First-principles data

| formula | space group | system | method | remark | substitution energy E_sub [eV] |
|---|---|---|---|---|---|
| NbSe2 | P63/mmc | Pt dopant on a Nb site (site 2 of 2), 1/16 substitution | rev-vdW-DF2 | doubtful: it includes the strain energy of another functional's geometry | 2.19 |
| LaBS3 | C2/m | Zn dopant on a B site, 1/8 substitution | LDA | doubtful: it includes the strain energy of another functional's geometry | 1.06 |